With DFT (PBE), we obtain for MnNi₄Pd₂Pt (Pmmm) a computed band gap of 0.00 eV.
With DFT (PBEsol), we obtain for a two-dimensional crystal of Al₂O₄Zn a computed band gap of 1.67 eV.